Compound & Symmetry & System & Functional & Remark & Result \\
\hline
cubic KLa$_2$Sb$_3$O$_{11}$ & Pn$\bar{3}$ & - & r2SCAN & - & cell volume per atom 13 Å3/atom \\
sulvanite-type Cu$_3$TaSe$_4$ & - & hafnium-for-tantalum substitution (Hf$_{Ta}$) & r2SCAN, against HSE06's band edges & - & acceptor transition level of the dopant relative to the valence-band maximum 0.07 eV; depth of the defect's deepest level from the nearer band edge 0.07 eV \\
TaW10Mo3As & P4/nmm & - & r2SCAN & - & formation energy from the elements 0.0 eV per atom \\
Ho2MgGeO6 & Pca21 & - & HSE06 & without LO-TO splitting & highest optical phonon frequency at Γ 759 1/cm \\